* the aqueous oxidation of the Si-Si bond of SiH(SiH3)2-SiH3 (a cluster model of silicon) by H2O2 with H3O⁺, 3 further explicit waters, etchant at 1 mol/L, its parts already together, one-step oxidation: r2SCAN-D4/SMD//B3LYP-D4 (remark: this method missed its lab check) relative Gibbs energy of the pre-reactive complex (25 °C, separated reactants as zero) 29.7 kJ/mol, Gibbs energy of the transition state relative to the separated reactants (2 Si-O bonds form, Si-Si breaks, O-O breaks and 3 H transfers, 25 °C) 106.0 kJ/mol
* water-induced Ti–O bond scission in aqueous Ti(OH)F2-OTi(OH)3 (a molecular model of TiO2), +3 explicit H2O, pure H2O, hydrolysis: LC-ωPBE-D3(BJ)/SMD//B3LYP-D4 (remark: this method missed its lab check; includes the metal's uptake of water; the metal may hold too few waters; forms with a further bridge, which can be much lower, were left out) relative Gibbs energy of the pre-reactive complex (25 °C, separated reactants as zero) -15.8 kJ/mol, ΔGTS relative to the free reactants for Ti–O bond scission at 25 °C 15.6 kJ/mol, ΔG(separated reactants → product complex) at 25 °C -0.1 kJ/mol
* F⁻ attack on a SiF3-OSiH3 cluster representing SiO2 with Si–O bond rupture in aqueous medium, no further explicit solvent waters, etchant at 1 M, associative pathway: PBE0-D3(BJ)/SMD//B3LYP-D4 (remark: this method missed its lab check; with so few waters the separated reactants lie too high, so the etchant seems too reactive) relative Gibbs energy of the pre-reactive complex (25 °C, separated reactants as zero) 17.3 kJ/mol, ΔG(INT) vs. separated reactants (adduct, 25 °C) -110.5 kJ/mol, ΔG(separated reactants → product complex) at 25 °C 34.0 kJ/mol
* aqueous cleavage of the Si-Si bond of Si(OH)3-SiH2BH3⁻ (a cluster model of boron-doped silicon) by OH⁻, associative attack at 1 molar etchant, with 3 more water molecules included explicitly: r2SCAN-D4/SMD//B3LYP-D4 (remark: this method missed its lab check; continuum solvation is poor at so high a charge) relative Gibbs energy of the pre-reactive complex (25 °C, separated reactants as zero) -8.3 kJ/mol, relative Gibbs energy of TS1 (Si-O formation, 25 °C, separated reactants taken as zero) 45.9 kJ/mol, ΔG(INT) vs. separated reactants (adduct, 25 °C) 39.6 kJ/mol, Gibbs free energy of TS2 (Si–Si cleavage and H transfer) relative to the separated reactants at 25 °C 77.9 kJ/mol, ΔG(separated reactants → product complex) at 25 °C -117.9 kJ/mol
* Si–O bond-breaking reaction between H2O and the organosilicate low-k model compound Si(CH3)3-OH in the aqueous phase, microsolvated by 3 additional waters, in pure water, direct adduct-free channel: ωB97M-V/SMD//B3LYP-D4 (remark: this method missed its lab check) relative Gibbs energy of the pre-reactive complex (25 °C, separated reactants as zero) 17.1 kJ/mol, ΔG‡ relative to separated reactants (Si-O forming, Si-O breaking, 4 H transfers, 25 °C) 155.2 kJ/mol, ΔG(separated reactants → product complex) at 25 °C 15.5 kJ/mol
* reaction Si(CH3)3-NHSiH3 + HO2⁻ (aq, Si-N cleavage, anion O-O bond kept, SiCN cluster model), direct mechanism with no adduct intermediate, 3 additional explicit waters, etchant concentration 1 mol/L: ωB97M-V/C-PCM//B3LYP-D4 (remark: this method missed its lab check) relative Gibbs energy of the pre-reactive complex (25 °C, separated reactants as zero) 34.3 kJ/mol, relative free energy of the TS (Si-O formation, Si-N cleavage and H transfer, separated reactants = 0, 25 °C) 84.3 kJ/mol, ΔG(separated reactants → product complex) at 25 °C -3.1 kJ/mol
* aqueous oxidation of the Ge-Ge bond of GeH3-GeH3 (a cluster model of germanium) by ClO⁻, 3 extra explicit waters, c(etchant) = 1 mol/L, oxidation in one step: ωB97M-V/SMD//B3LYP-D4 (remark: this method missed its lab check) relative Gibbs energy of the pre-reactive complex (25 °C, separated reactants as zero) 32.1 kJ/mol, Gibbs energy of the transition state relative to the separated reactants (2 Ge-O bonds form, Ge-Ge breaks and O-Cl breaks, 25 °C) 129.7 kJ/mol, ΔG(separated reactants → product complex) at 25 °C -311.2 kJ/mol
* F⁻ attack on a Sn(OH)F2-OSn(OH)3 cluster representing SnO2 with Sn–O bond rupture in aqueous medium, microsolvated by 3 extra waters, 1 mol/L etchant, metal binds the entering ligand first: LC-ωPBE-D3(BJ)/SMD//B3LYP-D4 (remark: this method missed its lab check; includes the metal's uptake of water; the metal may hold too few waters; forms with a further bridge, which can be much lower, were left out) relative Gibbs energy of the pre-reactive complex (25 °C, separated reactants as zero) -124.8 kJ/mol, G(intermediate) − G(separated reactants) at 25 °C (bond intact, new non-aqua ligand on the metal) -169.7 kJ/mol, Gibbs free energy of TS2 (Sn–O bond cleavage) relative to the separated reactants at 25 °C -98.6 kJ/mol, ΔG(separated reactants → product complex) at 25 °C -127.3 kJ/mol
* wet-etch step in which aqueous F⁻ breaks the Si-Br bond of Si(SiH3)3-Br (a model cluster for silicon previously etched with a halogen), no additional explicit H2O molecules, 1 mol/L etchant, direct route without an adduct: LC-ωPBE-D3(BJ)/SMD//B3LYP-D4 (remark: this method missed its lab check; with so few waters the separated reactants lie too high, so the etchant seems too reactive) relative Gibbs energy of the pre-reactive complex (25 °C, separated reactants as zero) 17.8 kJ/mol, ΔG(separated reactants → product complex) at 25 °C -105.0 kJ/mol
* the aqueous cleavage of the Sc-O bond of ScF2(H2O)-OSc(OH)2(H2O) (a cluster model of Sc2O3) by H3PO4, 3 further explicit waters, etchant at 1 mol/L, a path on which the metal first binds the new group: LC-ωPBE-D3(BJ)/SMD//B3LYP-D4 (remark: this method missed its lab check; includes the metal's uptake of water; the metal may hold too few waters; forms with a further bridge, which can be much lower, were left out) relative Gibbs energy of the pre-reactive complex (25 °C, separated reactants as zero) -117.8 kJ/mol, relative Gibbs energy of TS1 (Sc-O formation, 25 °C, separated reactants taken as zero) -104.8 kJ/mol, G_rel of the 1st intermediate (intact bond, new metal-bound group other than H2O, T = 25 °C, referenced to separated reactants) -148.0 kJ/mol, G_rel of intermediate 2 after coordination of a new non-water ligand to the metal and before bond cleavage (25 °C, reference: separated reactants) -119.0 kJ/mol, ΔG(separated reactants → Sc-O cleavage TS3) at 25 °C -106.7 kJ/mol, ΔG(separated reactants → product complex) at 25 °C -115.8 kJ/mol
* the aqueous cleavage of the Si-O bond of SiF-O at a corner of the prism Si6O9, on the edge between its two triangles, whose other corners bear H (a cluster model of SiO2) by water (helped by H3PO4), 3 further explicit waters, etchant at 1 mol/L, associative path: LC-ωPBE-D3(BJ)/SMD//B3LYP-D4 (remark: this method missed its lab check) relative Gibbs energy of the pre-reactive complex (25 °C, separated reactants as zero) 27.3 kJ/mol, relative Gibbs energy of TS1 (Si-O formation, 25 °C, separated reactants taken as zero) 52.9 kJ/mol, ΔG(INT1, adduct) at 25 °C relative to separated reactants 43.3 kJ/mol, Gibbs energy ΔG of transition state 2 (transfer of hydrogen) relative to the infinitely separated reactants at 25 °C 50.3 kJ/mol, Gibbs free energy change from the separated reactants to the second intermediate, an adduct, at 25 °C 40.3 kJ/mol, relative Gibbs energy of transition state 3 (Si-O cleavage and 2 H transfers, separated reactants = 0, 25 °C) 62.6 kJ/mol
* the aqueous cleavage of the Ge-H bond of Ge(SiH3)3-H (a cluster model of SiGe) by F⁻ with NH4⁺, 3 further explicit waters, etchant at 1 mol/L, its parts already together, direct path with no adduct: LC-ωPBE-D3(BJ)/SMD//B3LYP-D4 (remark: this method missed its lab check) relative Gibbs energy of the pre-reactive complex (25 °C, separated reactants as zero) 24.6 kJ/mol, activation free energy ΔG‡ for Ge–H scission with Ge–F bond formation and H transfer at 25 °C (referenced to infinitely separated reactants) 160.1 kJ/mol, ΔG(separated reactants → product complex) at 25 °C 70.1 kJ/mol
* the aqueous cleavage of the Si-Si bond of SiF3-Si(OH)3 (a cluster model of silicon) by OH⁻, 3 further explicit waters, etchant at 1 mol/L, associative path: PBE0-D3(BJ)/SMD//B3LYP-D4 (remark: this method missed its lab check) relative Gibbs energy of the pre-reactive complex (25 °C, separated reactants as zero) -35.9 kJ/mol, ΔG_TS1 vs. isolated reactants (Si–O bond making plus 2 H transfers, T = 25 °C) -17.8 kJ/mol, ΔG(INT) vs. separated reactants (adduct, 25 °C) -71.8 kJ/mol, Gibbs free energy of TS2 (Si–Si cleavage and H transfer) relative to the separated reactants at 25 °C 21.3 kJ/mol, ΔG(separated reactants → product complex) at 25 °C -189.8 kJ/mol
* the aqueous cleavage of the Si-N bond of Si(OH)3-NHSiH3 (a cluster model of silicon nitride) by HF2⁻, 1 further explicit water, etchant at 1 mol/L, associative path: LC-ωPBE-D3(BJ)/SMD//B3LYP-D4 (remark: this method missed its lab check; with so few waters the separated reactants lie too high, so the etchant seems too reactive) relative Gibbs energy of the pre-reactive complex (25 °C, separated reactants as zero) 13.0 kJ/mol, relative Gibbs energy of TS1 (Si-F formation, 25 °C, separated reactants taken as zero) 44.2 kJ/mol, ΔG(INT1, adduct) at 25 °C relative to separated reactants 28.0 kJ/mol, relative Gibbs energy of TS2 (2 H transfers, 25 °C, separated reactants = 0) 64.8 kJ/mol, Gibbs free energy change from the separated reactants to the second intermediate, an adduct, at 25 °C 14.0 kJ/mol, ΔG(separated reactants → Si-N cleavage TS3) at 25 °C 22.7 kJ/mol
* aqueous oxidation of the Si-As bond of SiH2(OH)-AsH2 (a cluster model of arsenic-doped silicon) by peracetic acid with HF, 3 extra explicit H2O, preassociated etchant at 1 mol/L, multistep oxidation: ωB97M-V/C-PCM//B3LYP-D4 (remark: this method missed its lab check) relative Gibbs energy of the pre-reactive complex (25 °C, separated reactants as zero) 23.1 kJ/mol, activation free energy ΔG‡ from the isolated reactants to TS1 at 25 °C (H transfer with formation of the Si-O bond) 66.9 kJ/mol, ΔG(INT) vs. separated reactants (adduct, 25 °C) 63.1 kJ/mol, ΔG of the second saddle point relative to separated reactants, As-O bond formation, Si-As and O-O bond rupture, 2 H transfers, 25 °C 87.2 kJ/mol, ΔG(separated reactants → product complex) at 25 °C -380.5 kJ/mol
* aqueous Si–Si hydrolysis of the silicon model cluster Si(SiH3)F2–SiH3, 6 additional explicit water molecules, pure water, associative mechanism: ωB97M-V/C-PCM//B3LYP-D4 (remark: this method missed its lab check) relative Gibbs energy of the pre-reactive complex (25 °C, separated reactants as zero) 21.8 kJ/mol, activation free energy ΔG‡ from the isolated reactants to TS1 at 25 °C (H transfer with formation of the Si-O bond) 47.7 kJ/mol, ΔG(INT1, adduct) at 25 °C relative to separated reactants 28.5 kJ/mol, free energy of the second transition state (Si–Si bond breaking) with respect to the isolated reactants at 25 °C 78.9 kJ/mol, relative free energy of the bond-cleaved second intermediate bearing a new group on its center (25 °C, sum of isolated reactants set to zero) 73.2 kJ/mol, ΔG(separated reactants → product complex) at 25 °C -93.9 kJ/mol
* the aqueous oxidation of the Si-C bond of Si(OH)F2-CH2SiH3 (a cluster model of SiC or SiCO) by H2O2, 3 further explicit waters, etchant at 1 mol/L, multistep oxidation: ωB97M-V/SMD//B3LYP-D4 (remark: this method missed its lab check) relative Gibbs energy of the pre-reactive complex (25 °C, separated reactants as zero) 23.0 kJ/mol, ΔG(INT) vs. separated reactants (adduct, 25 °C) 61.4 kJ/mol, ΔG(separated reactants → product complex) at 25 °C -295.7 kJ/mol
* the aqueous cleavage of the In-N bond of In(OH)F(H2O)-NHIn(OH)2(H2O) (a cluster model of InN) by acid hydrolysis with H3O⁺, 3 further explicit waters, etchant at 1 mol/L, hydrolysis: ωB97M-V/C-PCM//B3LYP-D4 (remark: this method missed its lab check; includes the metal's uptake of water; the metal may hold too few waters; forms with a further bridge, which can be much lower, were left out) relative Gibbs energy of the pre-reactive complex (25 °C, separated reactants as zero) -99.8 kJ/mol, ΔGTS (relative to separated reactants, In-N breaking, H transfer, T = 25 °C) -12.1 kJ/mol, ΔG(separated reactants → product complex) at 25 °C -113.7 kJ/mol
* the aqueous cleavage of the Si-O bond of SiH(GeH3)2-OH (a cluster model of SiGe) by H3PO4, 3 further explicit waters, etchant at 1 mol/L, direct path with no adduct: ωB97M-V/SMD//B3LYP-D4 (remark: this method missed its lab check) relative Gibbs energy of the pre-reactive complex (25 °C, separated reactants as zero) 17.1 kJ/mol, Gibbs energy of the transition state relative to the separated reactants (Si-O forming, Si-O breaking and H transfer, 25 °C) 56.8 kJ/mol, ΔG(separated reactants → product complex) at 25 °C 7.0 kJ/mol
* Si–O bond cleavage in Si(OH)2F-OSi(OH)3 (a cluster model of SiO2) by HF2⁻ in aqueous solution, no further explicit solvent waters, etchant at 1 M, associative pathway: r2SCAN-D4/SMD//B3LYP-D4 (remark: this method missed its lab check; with so few waters the separated reactants lie too high, so the etchant seems too reactive) relative Gibbs energy of the pre-reactive complex (25 °C, separated reactants as zero) -24.7 kJ/mol, relative Gibbs energy of TS1 (Si-F formation, 25 °C, separated reactants taken as zero) -1.6 kJ/mol, ΔG(INT) vs. separated reactants (adduct, 25 °C) -20.0 kJ/mol, G_rel of transition state 2 (H transfer and Si–O bond rupture, 25 °C, zero at the isolated reactants) 12.6 kJ/mol, ΔG(separated reactants → product complex) at 25 °C -40.6 kJ/mol
* Si–N bond scission by aqueous HF/H3PO4 in the SiN_x model cluster Si(NHSiH3)(OH)2-NHSiH3, associative reaction path, 1 M etchant as a preformed complex, 3 added explicit waters: PBE0-D3(BJ)/SMD//B3LYP-D4 (remark: this method missed its lab check) relative Gibbs energy of the pre-reactive complex (25 °C, separated reactants as zero) 5.3 kJ/mol, activation free energy ΔG‡ from the isolated reactants to TS1 at 25 °C (H transfer with formation of the Si-F bond) 37.7 kJ/mol, ΔG(INT) vs. separated reactants (adduct, 25 °C) -5.0 kJ/mol, Gibbs free energy of TS2 (Si–N bond cleavage) relative to the separated reactants at 25 °C 4.2 kJ/mol, ΔG(separated reactants → product complex) at 25 °C -56.1 kJ/mol
* oxidative reaction between the ClO⁻ ion and the Ge–H bond of GeH(SiH3)2–H (model cluster for SiGe) in aqueous medium, 3 extra explicit waters, c(etchant) = 1 mol/L, oxidation in one step: r2SCAN-D4/SMD//B3LYP-D4 (remark: this method missed its lab check) relative Gibbs energy of the pre-reactive complex (25 °C, separated reactants as zero) 31.1 kJ/mol, Gibbs energy of the transition state relative to the separated reactants (Ge-O forms, H-O forms, Ge-H breaks and O-Cl breaks, 25 °C) 75.2 kJ/mol, ΔG(separated reactants → product complex) at 25 °C -305.4 kJ/mol
* acetic acid-induced Ga–N scission in Ga(OH)2(H2O)-NHGa(OH)2(H2O) (a cluster mimicking GaN) in aqueous medium, microsolvated by 3 extra waters, 1 mol/L etchant, metal binds the entering ligand first: PBE0-D3(BJ)/SMD//B3LYP-D4 (remark: this method missed its lab check; includes the metal's uptake of water; the metal may hold too few waters; forms with a further bridge, which can be much lower, were left out) relative Gibbs energy of the pre-reactive complex (25 °C, separated reactants as zero) -9.8 kJ/mol, G(intermediate) − G(separated reactants) at 25 °C (bond intact, new non-aqua ligand on the metal) -21.9 kJ/mol
* reaction in which two HF molecules split the Si–O bond of Si(CH3)2(OH)–OSiH3 (a cluster model of a low-dielectric-constant organosilicate) in water, associative reaction path, 1 M etchant as a preformed complex, 3 added explicit waters: PBE0-D3(BJ)/SMD//B3LYP-D4 (remark: this method missed its lab check) relative Gibbs energy of the pre-reactive complex (25 °C, separated reactants as zero) 20.1 kJ/mol, ΔG_TS1 vs. isolated reactants (Si–F bond making plus 4 H transfers, T = 25 °C) 79.5 kJ/mol, ΔG(INT) vs. separated reactants (adduct, 25 °C) 57.0 kJ/mol, G_rel of the second TS (Si–O bond rupture with 2 H transfers, 25 °C, isolated reactants = 0) 80.1 kJ/mol, ΔG(separated reactants → product complex) at 25 °C 12.1 kJ/mol
* Al–N bond cleavage in Al(OH)2(H2O)-NHAl(OH)2(H2O) (a cluster model of AlN) by HCl in aqueous solution, microsolvated by 3 additional H2O, c(preassociated etchant) = 1 mol/L, direct path without an adduct: DLPNO-CCSD(T)/CBS//B3LYP-D4 plus ωB97M-V/SMD solvation (remark: this method missed its lab check; includes the metal's uptake of water; the metal may hold too few waters; forms with a further bridge, which can be much lower, were left out) relative Gibbs energy of the pre-reactive complex (25 °C, separated reactants as zero) -48.0 kJ/mol, ΔG(separated reactants → TS, 25 °C) for concerted Al–Cl formation and Al–N cleavage 14.0 kJ/mol, ΔG(separated reactants → product complex) at 25 °C -84.2 kJ/mol
* NH3-assisted hydrolysis of the Si–O bond in the silicon oxynitride cluster model Si(NH2)(OH)2-OSiH3 in aqueous solution, associative attack at 1 molar etchant, with 3 more water molecules included explicitly: r2SCAN-D4/SMD//B3LYP-D4 (remark: this method missed its lab check) relative Gibbs energy of the pre-reactive complex (25 °C, separated reactants as zero) 7.7 kJ/mol, activation free energy ΔG‡ from the isolated reactants to TS1 at 25 °C (H transfer with formation of the Si-O bond) 36.1 kJ/mol, ΔG(INT) vs. separated reactants (adduct, 25 °C) -0.3 kJ/mol, Gibbs free energy of TS2 (Si–O bond cleavage) relative to the separated reactants at 25 °C 41.6 kJ/mol, ΔG(separated reactants → product complex) at 25 °C 10.3 kJ/mol
* aq. H2O2 oxidation of Zn(OH)(H2O)2-SeH (Zn-Se bond, ZnSe cluster model), microsolvated by 3 additional H2O, c(etchant) = 1 mol/L, oxidation in multiple steps: r2SCAN-D4/SMD//B3LYP-D4 (remark: this method missed its lab check; includes the metal's uptake of water; the metal may hold too few waters) relative Gibbs energy of the pre-reactive complex (25 °C, separated reactants as zero) -19.3 kJ/mol, relative Gibbs energy of TS1 (Zn-O formation, 25 °C, separated reactants taken as zero) 19.4 kJ/mol, G(intermediate) − G(separated reactants) at 25 °C (bond intact, new non-aqua ligand on the metal) -17.3 kJ/mol, G_rel of TS2 (Se–O formation, Zn–Se and O–O scission, H-transfer, 25 °C, zero at isolated reactants) 44.2 kJ/mol, ΔG(separated reactants → product complex) at 25 °C -172.4 kJ/mol
* OH⁻-induced splitting of the Ti–N bond in the oxidized titanium nitride surface model TiF3-NH2 under aqueous conditions, 3 additional explicit water molecules, 1 M etchant, hydrolysis: DLPNO-CCSD(T)/CBS//B3LYP-D4 plus ωB97M-V/SMD solvation (remark: this method missed its lab check; includes the metal's uptake of water; the metal may hold too few waters) relative Gibbs energy of the pre-reactive complex (25 °C, separated reactants as zero) -183.3 kJ/mol, ΔGTS relative to the free reactants for Ti–N bond scission at 25 °C -149.0 kJ/mol, ΔG(separated reactants → product complex) at 25 °C -162.1 kJ/mol
* the aqueous oxidation of the Si-Ge bond of SiH2(GeH3)-GeH3 (a cluster model of SiGe) by Br2, 3 further explicit waters, etchant at 1 mol/L, one-step oxidation: ωB97M-V/SMD//B3LYP-D4 (remark: this method missed its lab check) relative Gibbs energy of the pre-reactive complex (25 °C, separated reactants as zero) 43.8 kJ/mol, Gibbs energy of the transition state relative to the separated reactants (Si-O forms, Ge-Br forms, Si-Ge breaks, Br-Br breaks and H transfer, 25 °C) 105.7 kJ/mol, ΔG(separated reactants → product complex) at 25 °C -243.3 kJ/mol
* H3O⁺-mediated Si–C bond hydrolysis in Si(CH3)(OH)2–CH3 (low-k SiCOH cluster model) in aqueous solution, dissociative mechanism, 3 additional explicit waters, etchant concentration 1 mol/L: DLPNO-CCSD(T)/CBS//B3LYP-D4 plus ωB97M-V/SMD solvation (remark: this method missed its lab check; probably too high, as the hydronium must stay beside the bond) relative Gibbs energy of the pre-reactive complex (25 °C, separated reactants as zero) 31.7 kJ/mol, Gibbs energy of the first transition state relative to the separated reactants (Si-C breaks and H transfer, 25 °C) 171.1 kJ/mol, relative Gibbs free energy of the intermediate at 25 °C (bond broken and not replaced, separated reactants = 0) 115.9 kJ/mol, ΔG(separated reactants → product complex) at 25 °C -50.6 kJ/mol
* Si–H bond cleavage in the silicon cluster model SiH2(SiH3)-H by NH2O⁻ in aqueous solution, associative attack at 1 molar etchant, with 3 more water molecules included explicitly: ωB97M-V/SMD//B3LYP-D4 (remark: this method missed its lab check) relative Gibbs energy of the pre-reactive complex (25 °C, separated reactants as zero) 19.9 kJ/mol, relative Gibbs energy of TS1 (Si-O formation, 25 °C, separated reactants taken as zero) 32.4 kJ/mol, ΔG(INT) vs. separated reactants (adduct, 25 °C) 6.7 kJ/mol, ΔG‡ of TS2 (Si–H scission with H transfer, 25 °C) measured from the separated reactants 67.2 kJ/mol, ΔG(separated reactants → product complex) at 25 °C -57.0 kJ/mol
* aqueous cleavage of the Si-O bond of SiF3-OAl(OH)3⁻ (a cluster model of a silicate of Al) by F⁻, associative attack at 1 molar etchant, with 3 more water molecules included explicitly: LC-ωPBE-D3(BJ)/SMD//B3LYP-D4 (remark: this method missed its lab check; continuum solvation is poor at so high a charge; includes the metal's uptake of water; the metal may hold too few waters; forms with a further bridge, which can be much lower, were left out) relative Gibbs energy of the pre-reactive complex (25 °C, separated reactants as zero) 41.7 kJ/mol, ΔG(INT1, adduct) at 25 °C relative to separated reactants 8.9 kJ/mol, ΔG_TS2 relative to the free reactants (Si-O bond forming, T = 25 °C) 41.1 kJ/mol, Gibbs free energy change from the separated reactants to the second intermediate, an adduct, at 25 °C 29.3 kJ/mol, Gibbs energy ΔG of transition state 3 (involving 2 hydrogen transfers) at 25 °C referenced to the reactants at infinite separation 49.7 kJ/mol, G_rel of the 3rd intermediate (adduct, T = 25 °C, zero at isolated reactants) 16.5 kJ/mol